{"compound": "KCu2VSe4", "space_group": "#40", "method": "PBE", "net magnetization [μ_B/atom]": 0.0}